{"compound": "tetragonal BaV4C4", "space_group": "P-42m", "method": "DFT (r2SCAN)", "maximum local magnetic moment [Bohr magnetons]": 0.32, "saturation magnetisation μ_0M_s [T]": 0.00, "magnitude of the spin polarisation P at the Fermi energy [%]": 0.00, "lowest energy among non-FM spin configurations, referenced to FM [meV per magnetic atom]": -7.3}
{"compound": "tetragonal CrTaO4", "space_group": "I41md", "method": "r²SCAN+rVV10", "maximum local magnetic moment [Bohr magnetons]": 2.39, "saturation magnetisation μ_0M_s [T]": 0.00, "lowest energy among non-FM spin configurations, referenced to FM [meV per magnetic atom]": -3}
{"compound": "rhombohedral PrBi8Fe7(BO3)16", "space_group": "R3", "method": "r²SCAN+U", "remark": "4f moments left out", "maximum local magnetic moment [Bohr magnetons]": 4.07, "saturation magnetisation μ_0M_s [T]": 0.07, "lowest energy among non-FM spin configurations, referenced to FM [meV per magnetic atom]": -7}
{"compound": "MgNiSiO4", "space_group": "Imma", "method": "r²SCAN+U", "maximum local magnetic moment [Bohr magnetons]": 1.69, "saturation magnetisation μ_0M_s [T]": 0.00, "lowest energy among non-FM spin configurations, referenced to FM [meV per magnetic atom]": -7}
{"compound": "YSc2Si2", "space_group": "I4/mmm", "method": "DFT (r2SCAN)", "remark": "the magnetic order is undecided", "maximum local magnetic moment [Bohr magnetons]": 0.06, "saturation magnetisation μ_0M_s [T]": 0.02, "magnitude of the spin polarisation P at the Fermi energy [%]": 21, "lowest energy among non-FM spin configurations, referenced to FM [meV per magnetic atom]": 1}
{"compound": "tetragonal Cu(NO3)2", "space_group": "I41/a", "method": "r²SCAN+U", "remark": "the magnetic order is undecided", "maximum local magnetic moment [Bohr magnetons]": 0.68, "saturation magnetisation μ_0M_s [T]": 0.08, "lowest energy among non-FM spin configurations, referenced to FM [meV per magnetic atom]": 0.0}
{"compound": "CrNb5Se8", "space_group": "Pm", "method": "DFT (r2SCAN)", "remark": "the magnetic order is undecided", "maximum local magnetic moment [Bohr magnetons]": 2.67, "saturation magnetisation μ_0M_s [T]": 0.05, "magnitude of the spin polarisation P at the Fermi energy [%]": 5, "lowest energy among non-FM spin configurations, referenced to FM [meV per magnetic atom]": 1}
{"compound": "GdYBi16As6Te18", "space_group": "P1", "method": "r²SCAN+rVV10", "remark": "the magnetic order is undecided", "maximum local magnetic moment [Bohr magnetons]": 7.03, "saturation magnetisation μ_0M_s [T]": 0.06, "lowest energy among non-FM spin configurations, referenced to FM [meV per magnetic atom]": -1}
{"compound": "orthorhombic Nd8V7SiO32", "space_group": "Pmm2", "method": "DFT (r2SCAN)", "remark": "4f moments left out; the magnetic order is undecided", "maximum local magnetic moment [Bohr magnetons]": 0.19, "saturation magnetisation μ_0M_s [T]": 0.02, "lowest energy among non-FM spin configurations, referenced to FM [meV per magnetic atom]": 0.0}
{"compound": "rhombohedral Ir4As3Se5", "space_group": "R3", "method": "r²SCAN+rVV10", "remark": "the magnetic order is undecided", "maximum local magnetic moment [Bohr magnetons]": 0.12, "saturation magnetisation μ_0M_s [T]": 0.01, "magnitude of the spin polarisation P at the Fermi energy [%]": 44, "lowest energy among non-FM spin configurations, referenced to FM [meV per magnetic atom]": 0.2}
{"compound": "trigonal Cs2NaGdH2F4", "space_group": "P-3m1", "method": "DFT (r2SCAN)", "remark": "the magnetic order is undecided", "maximum local magnetic moment [Bohr magnetons]": 6.84, "saturation magnetisation μ_0M_s [T]": 0.43, "lowest energy among non-FM spin configurations, referenced to FM [meV per magnetic atom]": 0.0}
{"compound": "triclinic Na9Ni5Sn5O19", "space_group": "P1", "method": "r²SCAN+U", "maximum local magnetic moment [Bohr magnetons]": 1.70, "saturation magnetisation μ_0M_s [T]": 0.00, "lowest energy among non-FM spin configurations, referenced to FM [meV per magnetic atom]": -1}